Computed values

formula & symmetry & system & theory & remark & surface energy σ [J/m²] \\
\hline
tetragonal intermetallic Sc3Co2Zn & P4/mmm, No. 123 & (101) slab, 8.9 Å thin film & GGA-PBEsol & - & 2.06 \\
L12 AgCu3 & Pm-3m, No. 221 & (111) slab, 8.6 Å thin film & GGA-PBEsol & - & 1.35 \\
SrPtZn & P63/mmc & (11-20) surface, 8.7 Å film & r²SCAN & - & 0.92 \\
tetragonal LaPtAlSi2 (lanthanum platinum aluminum silicide) & I4mm, No. 107 & (100) slab, 13.0 Å thin film & DFT-LDA & doubtful: it includes the strain energy of another functional's geometry & 1.25 \\
Sc3Rh2PdGa3 & P-62m & (10-10) surface, 18.6 Å film & r²SCAN & - & 1.80 \\
YNb2B6 & P6/mmm & (10-10) surface, 18.8 Å film & GGA-PBEsol & - & 3.94 \\
SrZn2 & P63/mmc & (11-20) surface, 8.7 Å film & r2SCAN+D3(BJ) & - & 0.91 \\
tetragonal AgBSe2 & I-42d, No. 122 & (110) slab, 6.0 Å thin film & r²SCAN & - & 0.22 \\
tetragonal EuHBr & P4/nmm, No. 129 & (100) slab, 8.1 Å thin film & r²SCAN & doubtful: it includes the strain energy of another functional's geometry & 0.55 \\
orthorhombic LaYGe3 (lanthanum yttrium germanide) & Cmcm, No. 63 & (001) slab, 8.0 Å thin film & HSE & doubtful: it includes the strain energy of another functional's geometry & 0.91 \\
monoclinic intermetallic Pt5PdCu6 & P2/m, No. 10 & (001) slab, 6.5 Å thin film & EAM (force field) & - & 2.44 \\
hexagonal Mg3BN3 & P63/m, No. 176 & (0001) slab, 11.2 Å thin film & HSE & - & 0.71 \\
tetragonal intermetallic Ir8Pd & I4/mmm, No. 139 & (110) slab, 11.5 Å thin film & GGA-PBEsol & - & 3.38 \\
defect wurtzite HC2N3 & - & (110) slab, 3.9 Å thin film & HSE & - & 0.34 \\
tetragonal ordered In0.5Ga0.5As & I-42d, No. 122 & (110) slab, 8.3 Å thin film & r2SCAN+SOC & doubtful: it includes the strain energy of another functional's geometry & 0.63 \\
InAl4As2Sb3 & Cm & (010) surface, 8.5 Å film & GGA-PBEsol & - & 0.58 \\
zinc-blende BePo & - & (110) slab, 10.3 Å thin film & HSE & - & 0.34 \\
triclinic ordered Mg2In2.5Ga0.5 & P-1, No. 2 & (001) slab, 13.5 Å thin film & r2SCAN+D3(BJ)-ATM & - & 0.75 \\
K2Sn3Te5 & C2/m & (100) surface, 13.6 Å film & HSE & - & 0.09 \\
orthorhombic Y3CuO (yttrium copper oxide) & Cmcm, No. 63 & (100) slab, 5.3 Å thin film & GGA-PBEsol & - & 1.32 \\
monoclinic intermetallic Co3CuAl4 & P2/m, No. 10 & (110) slab, 4.6 Å thin film & PBEsol+SOC & doubtful: it includes the strain energy of another functional's geometry & 1.84 \\
tetragonal intermetallic Zr4TiZn & P4/mmm, No. 123 & (101) slab, 12.0 Å thin film & r²SCAN & - & 1.90 \\
tetragonal MgIrGe (magnesium iridium germanide) & P4/nmm, No. 129 & (001) slab, 12.3 Å thin film & HSE & doubtful: it includes the strain energy of another functional's geometry & 0.86 \\
tetragonal intermetallic TaCuZn2 & P4mm, No. 99 & (110) slab, 7.9 Å thin film & rev-vdW-DF2 & doubtful: it includes the strain energy of another functional's geometry & 1.87 \\
hexagonal intermetallic UHg2 & P6/mmm, No. 191 & (10-10) slab, 8.8 Å thin film & DFT-LDA & - & 1.30 \\
cubic BAs & - & (110) slab, 6.8 Å thin film & r²SCAN & - & 1.58 \\
tetragonal intermetallic Zr2MoCu & P4/mmm, No. 123 & (110) slab, 4.7 Å thin film & MACE-MPA-0 (machine-learned potential) & - & 1.64 \\
tetragonal intermetallic IrNi & I41/amd, No. 141 & (001) slab, 5.6 Å thin film & r2SCAN+rVV10 & doubtful: it includes the strain energy of another functional's geometry & 3.46 \\
monoclinic Zr2IrP (zirconium iridium phosphide) & P21/m, No. 11 & (001) slab, 21.2 Å thin film & r2SCAN+SOC & doubtful: it includes the strain energy of another functional's geometry & 1.88 \\
rhombohedral CuSiAsS & R3m, No. 160 & (11-20) slab, 5.6 Å thin film & r2SCAN+SOC & doubtful: it includes the strain energy of another functional's geometry & 0.67 \\
wurtzite LiBr & P63mc, No. 186 & (10-10) slab, 7.2 Å thin film & PBEsol+D3 & - & 0.30 \\
hexagonal intermetallic Zr3Rh2PdAl3 & P-62m, No. 189 & (10-10) slab, 6.2 Å thin film & MACE-MPA-0 (machine-learned potential) & - & 1.76 \\